According to r²SCAN+U, at the ground state's structure, NaGdF4 (space group P1) has an estimated depth of the Ce³⁺ 5d level below the conduction band edge of 0.74 eV. At the PBEsol, at the ground state's structure level, tetragonal LaMg2PN4 (space group I-42m, #121) shows an estimated depth of the Ce³⁺ 5d level below the conduction band edge of 0.40 eV.